Calculated properties

With r2SCAN+rVV10, we obtain for an antipolar o-ZrO2 (100) film (Pbca, freestanding, 8 cation layers thick) (indexed with a = 10.1 Å, b = 5.3 Å, c = 5.1 Å, no adsorbates) (remark: this method missed its lab check) a change from the bulk in the spacing between cation layers 1 and 2 (counted from the surface, mean of both faces) of -2.1 %, a change from the bulk in the spacing between cation layers 2 and 3 (counted from the surface, mean of both faces) of 0.2 %, a change from the bulk in the spacing between cation layers 3 and 4 (counted from the surface, mean of both faces) of 0.0 % and a change from the bulk in the spacing between cation layers 4 and 5 (counted from the surface, mean of both faces) of 0.0 %.

Calculations on a slab model of the tetragonal Hf0.5Zr0.5O2 (001) surface (P42/nmc, free-standing, 12 cation layers) (3.6 x 3.6 x 5.2 Å reference cell for hkl, interleaved Hf and Zr planes, uncovered surfaces) with r2SCAN+rVV10 (remark: this method missed its lab check) yield a change from the bulk in the spacing between cation layers 1 and 2 (counted from the surface, mean of both faces) of 1.7 %, a change from the bulk in the spacing between cation layers 2 and 3 (counted from the surface, mean of both faces) of 0.7 %, a change from the bulk in the spacing between cation layers 3 and 4 (counted from the surface, mean of both faces) of 0.2 %, a change from the bulk in the spacing between cation layers 4 and 5 (counted from the surface, mean of both faces) of 0.0 %, a change from the bulk in the spacing between cation layers 5 and 6 (counted from the surface, mean of both faces) of 0.0 % and a change from the bulk in the spacing between cation layers 6 and 7 (counted from the surface, mean of both faces) of 0.0 %.

With r2SCAN+rVV10, we obtain for a slab model of the tetragonal HfO2 (001) surface (P42/nmc, free-standing, 4 cation layers) (both surfaces with 2 × (2 F in place of one O) per 25 Å² cell each, indexed to a 3.6 Å × 3.6 Å × 5.2 Å cell) (remark: not checked against measurements; the film left that phase as it relaxed, and what it became depends on the search) a change from the bulk in the spacing between cation layers 1 and 2 (counted from the surface, mean of both faces) of -1.1 % and a change from the bulk in the spacing between cation layers 2 and 3 (counted from the surface, mean of both faces) of -2.1 %.